Computed values

Be_Ti in a-TiN, mean over sites
functional: RPBE on r²SCAN geometries
remark: not checked against measurements; a learned potential made the glass
E_f of the substitutional defect relative to bulk Be and bulk Ti: 1.50 eV

cubic TiC (titanium carbide) [Fm-3m], Cr-for-Ti substitution, rich limits set by the pure elements or spontaneous vacancies, ignoring other compounds
functional: optB86b-vdW on r²SCAN geometries
remark: not checked against measurements
heat of solution of bulk chromium at the Ti-rich limit: 1.07 eV
heat of solution of bulk chromium at the C-rich limit: 0.21 eV

amorphous phase of In-Ga-Zn-O with 2:1:3 cation stoichiometry, Ga atom (neighbours O at 1.81, 1.88, 2.14 and 2.14 Å; H at 1.65 Å; nearest metal Zn at 2.94 Å; 1.65 Å from the defect) at an O vacancy holding one H (charge +1; as H on metal; the missing O was bonded to 2 In, 1 Ga and 1 Zn; nearest metals Ga at 1.7 Å, In at 2.2 Å, In at 2.5 Å, Zn at 2.5 Å and Ga at 3.2 Å)
functional: HSE06 on r²SCAN geometries
remark: such values missed their lab check; a learned potential made the glass
nuclear quadrupole coupling constant C_Q of ⁷¹Ga: -28.6 MHz
asymmetry ηQ of the quadrupole coupling tensor: 0.62

gas-phase protolysis TiCpCl2F + HF → TiCpClF2 + HCl
functional: r²SCAN-D4//ωB97X-D3(BJ)
remark: the same calculation in ωB97M-V missed its lab check on transition metals' reaction enthalpies
ΔH_rxn at 298 K: -22.2 kJ/mol

bare Al(111), band of the antisymmetric Al-N stretch of N bonded to two Al and two C (mixed with the skeletal bend at N bonded to two Al and two C; one mode per cell) at the reacting site before the step SiMe3* → SiMe2* + Me* (earlier: SiMe3(NMe2) dissociates at its bond to NMe2), 1.1 nm² cell
functional: r²SCAN+rVV10
mean bond length ⟨r⟩ of the stretching bonds: 2.026 Å
axial component of the bond's Cartesian interatomic force constant: 4.6 eV/Å²
fraction of the band's vibrational character from the assigned motion: 39 %

amorphous In-Ga-Zn oxide (In:Ga:Zn = 2:3:1), O atom (neighbours Ga at 1.82 Å (which has 5 O), Ga at 1.86 Å (5 O), In at 2.07 Å (5 O); 3.01 Å from the defect) at an O vacancy (charge 0; the missing O was bonded to 1 In and 2 Ga; nearest metals Ga at 1.6 Å, Ga at 1.6 Å, In at 2.3 Å, Ga at 3.5 Å and Ga at 3.8 Å)
functional: DFT (r2SCAN)
remark: not checked against measurements; a learned potential made the glass; with the core hole its sign may differ
initial-state ΔBE(O 1s) vs. the O mean in the defect-free film: -0.46 eV
initial-state contribution to the O 1s binding energy shift, referenced to the same atom with no defect present: 0.32 eV

Ge(100)-(2×1) with one OH and one H per dimer, all OH on the same side of the dimer row, reaction O-H* + AlMe2(OiPr) → O-AlMe(OiPr)* + CH4 (first ligand exchange), 1.28 nm² cell
functional: transition-state theory on RPBE//r²SCAN+rVV10
remark: r2SCAN+rVV10 missed its lab check on barriers
log10 of the rate coefficient in s⁻¹ for crossing the barrier out of the adsorbed state at 100 °C: 5.2
log10 of the rate coefficient in s⁻¹ for crossing the barrier out of the adsorbed state at 200 °C: 6.9
log10 of the rate coefficient in s⁻¹ for crossing the barrier out of the adsorbed state at 300 °C: 8.0
log10 of the rate coefficient in s⁻¹ for crossing the barrier out of the adsorbed state at 400 °C: 8.8

α-phase Ga2O3 (space group R-3c) with 3.12% of the Ga atoms replaced by Zr (1.3×10²¹ cm⁻³), periodic array of neutral dopants, at the undoped r2SCAN lattice, no spin-orbit coupling
functional: TASK on r²SCAN geometries
remark: the same calculation in HSE06 missed its lab check
computed energy gap change due to doping, between the band edges of host character: 0.109 eV

amorphous Ga-Zn mixed oxide with a molar Ga-to-Zn ratio of 2:1, Ga atom (bonded to 4 O; 3.94 Å from the defect) at interstitial H (charge -1; as a hydroxyl; nearest metals Ga at 2.4 Å, Zn at 2.5 Å, Zn at 2.7 Å, Ga at 3.2 Å and Ga at 3.2 Å)
functional: DFT (r2SCAN)
remark: not checked against measurements; a learned potential made the glass; metals trap two of the electrons; without the cell's charged background, about 0.2 eV higher per unit of positive charge; with the core hole its sign may differ
initial-state ΔBE(Ga 1s) vs. the Ga mean in the defect-free film: 0.06 eV
initial-state contribution to the Ga 1s binding energy shift, referenced to the same atom with no defect present: -0.20 eV

aqueous-phase hydrolysis of the Ti-O linkage by H3O⁺ in the Ti(OH)3-OTi(OH)3 cluster representing TiO2, 4 further explicit waters, etchant at 1 mol/L, hydrolysis
functional: ωB97M-V/C-PCM//B3LYP-D4
remark: this method missed its lab check; the change with temperature is unreliable; the metal has fewer neighbors than in many solids, so may react far more easily than its film; the metal may hold too few waters; ωB97M-V's barriers on metals are below measured ones; forms with a further bridge, which can be much lower, were left out
decadic logarithm of the Eyring–Polanyi rate per bond in s⁻¹ at 80 °C with etchant at 1 mol dm⁻³: 3.8
decadic logarithm of the Eyring–Polanyi rate per bond in s⁻¹ at 160 °C with etchant at 1 mol dm⁻³: 5.4

the reaction Co(tmeda)Cl2* → Co(CH3N(CH3)CH2CHN(CH3)CH3)Cl2* + H* on Si-terminated CoSi2(111) precovered with 16.1 Si per nm², 1.49 nm² cell, tmeda: tetramethylethylenediamine
functional: optB88-vdW//rev-vdW-DF2
remark: the same calculation in rev-vdW-DF2 missed its lab check on clean surfaces' barriers; the clean surface was searched harder than the layer; only an estimate, as no saddle converged; a reactant or product has no intact minimum; the clean surface's value is doubtful; it binds differently on the clean surface
difference in gas-referenced transition-state energy between the covered and clean surfaces (covered − clean): 0.43 eV

H atom on the mixed Al/Ir-terminated IrAl(110) surface bearing 2.9 CH2CHCH2/nm², 1.02 nm² cell
functional: rev-vdW-DF2
net QTAIM charge on the adsorbate: -0.16 e
work function shift upon adsorption: -0.04 eV
wavenumber of the stiffest harmonic adsorbate mode: 1990 cm-1

wet hydrolysis step breaking the Si–C bond of SiF3–C2H5, a low-k film cluster model with or without prior plasma exposure, 3 further explicit waters, in pure water, an alternative to the lowest path found, associative path
functional: r²SCAN-D4/SMD//B3LYP-D4
remark: this method missed its lab check
Gibbs energy of activation at 25 °C taken as the largest increase from the reactants or any preceding minimum: 127.4 kJ/mol

reaction of the F⁻ anion with the silicon nitride model compound Si(NH2)3-NH2 to break the Si–N bond under aqueous conditions, 2 further explicit waters, etchant at 1 mol/L, associative path
functional: LC-ωPBE-D3(BJ)/SMD//B3LYP-D4
remark: this method missed its lab check
Gibbs free energy change from the separated reactants to the product complex at 25 °C: 7.0 kJ/mol

Ir(111), with a quarter layer of O in fcc hollows (2×2), after adsorbing 23.6 F per nm², 1.02 nm² cell
functional: r²SCAN+rVV10
remark: a rebuilt layer, which a real surface needn't reach; from a provisional projection
⟨ICOHP⟩ of F–Ir bonds, added F bound to 1 Ir: -4.90 eV
mean F-Ir bond order (ICOBI) for added F bonded to 1 Ir: 0.61

amorphous phase of In-Ga-Zn-O with 1:1:4 cation stoichiometry, Zn atom (bonded to 4 O; 2.79 Å from the defect) at interstitial H (charge -1; as a hydroxyl; nearest metals Zn at 2.4 Å, Ga at 2.6 Å, Zn at 2.6 Å, Ga at 2.7 Å and Zn at 2.8 Å)
functional: LAK on r²SCAN geometries
remark: such values missed their lab check; a learned potential made the glass; the structure isn't a minimum in HSE06; it may ionize in a larger cell; metals trap two of the electrons, and in HSE06 such forms are almost never as stable as charge +1; includes a lasting rearrangement of the glass
⁶⁷Zn NMR quadrupolar coupling parameter C_Q: 39.5 MHz

Si4O5N2/Si(001) interface, Si dangling bond (backed by three Si, a model of the Pb1 centre) with added O (charge +1; 0.5 Å into the Si from the interface; nearest its centre are O at 0.8 Å, Si at 0.8 Å and Si at 2.4 Å) in a stack
functional: PBEsol on HSE06 geometries
remark: atoms' shifts narrowly missed their lab check; one small model of the interface
initial-state Si 2p binding energy shift due to the defect, for a single atom 3.9 Å from the defect centre: 1.06 eV
defect-induced O 1s core-level binding energy shift (initial-state approximation, single atom at 4.0 Å from the defect centre, lower-valued of 2 groups there): 0.24 eV
defect-induced chemical shift of the oxygen 1s binding energy (initial state, one atom, higher-valued of 2 environments at 4.0 Å from the defect centre): 0.32 eV
initial-state O 1s binding energy shift due to the defect, for a single atom 4.1 Å from the defect centre: 0.42 eV
initial-state O 1s binding energy shift due to the defect, for a single atom 4.2 Å from the defect centre: 0.33 eV
initial-state Si 2p binding energy shift due to the defect, for a single atom 4.4 Å from the defect centre: 0.33 eV

SiO2(101)-supported Sn_2 (α-cristobalite phase, 2.4 –OSiMe3 and 2.4 –OH per nm² of surface), lowest flat-lying form
functional: r²SCAN+rVV10
shortest Sn-Sn distance in the cluster: 2.76 Å
d_min(H_surf): 3.08 Å
cluster net charge from Bader analysis: 0.06 e
sum of the Hirshfeld spin moments of the cluster atoms: 1.8 μB
adhesion energy relative to the free cluster frozen in its supported geometry (positive = bound): 0.32 eV

monoclinic hafnium oxide, F-Y pair (F_O–Y_Hf), charge +1, spin 1/2, on the O site with 3 Hf at a mean 2.08 Å, about C1 symmetry, nucleus: O with 3 Hf at 2.06 to 2.17 Å, 2.51 Å from the atom with the most spin
functional: r²SCAN on HSE06 geometries
CQ(¹⁷O): -3.27 MHz
spin density integrated over the atom's Voronoi cell: 0.204 electrons

reaction Ta(NH3)(Cp)* → Ta(NH2)(Cp)* + H* on N-terminated ε-TaN(10-11)
functional: harmonic transition-state theory on r²SCAN+rVV10//rev-vdW-DF2
remark: the same calculation in rev-vdW-DF2 missed its lab check on barriers; the barrier may be far too high, as the path may not begin at the reactant's lowest pose
log10(kf/s⁻¹) at 200 °C: 4.7
log10(kf/s⁻¹) at 300 °C: 6.4
log10(kf/s⁻¹) at 400 °C: 7.6
log10(k_rev/s⁻¹) at 300 °C, per site at unit coverages: -7.3

AlH(CH3) on Al-terminated θ-CuAl2(001) with 6.8 preadsorbed I atoms per nm², 1.46 nm² cell
functional: RPBE//rev-vdW-DF2
remark: the same calculation in rev-vdW-DF2 missed its lab check on clean surfaces; the surface itself rearranges
reaction energy for formation from Al(s) and CH4(g): 0.22 eV

N-on-O substitutional defect near the amorphous Al2O3/amorphous InGaZnO4 heterointerface, 0.4 Å into the amorphous Al2O3 from interface 2, at a site bonded to 2 Al + 2 In
functional: TASK
remark: one site in one model; the glass itself may hold the carrier; includes a wider rearrangement of the stack; an unsure charge correction; the same calculation in HSE06 missed its lab check
(+5/+4) charge transition level above the VBM of amorphous InGaZnO4: 0.38 eV
(+4/+2) charge transition level above the VBM of amorphous InGaZnO4: 0.82 eV

Sr adatom on free-standing 1H-MoSe2 monolayer with a MoSe_6 vacancy, one Mo removed with all six nearest Se, where it lands, in a periodic sheet of 74 atoms
functional: r²SCAN+rVV10
highest occupied eigenvalue aligned to the electrostatic vacuum potential on the atom's side: -5.10 eV
lowest unoccupied level relative to vacuum on the atom side: -4.84 eV

low-density amorphous structure of InGaZnO4 at 5.24 grams per cubic centimetre, O atom (neighbours Zn at 1.90 Å (which has 4 O), Ga at 1.92 Å (4 O), Zn at 2.02 Å (4 O), Zn at 2.04 Å (4 O)), defect-free, quenched sample 7, 1 eV broadening, energy scale calibrated to ZnO's measured peak
functional: r²SCAN with a full core hole
remark: such values missed their lab check; a learned potential made the glass
photon energy at which the O K-edge absorption cross section first reaches 0.25 Mb: 532.74 eV
O K-edge XAS centroid (528–548 eV): 538.71 eV
energy position E_max of the only O K-edge XAS maximum: 535.5 eV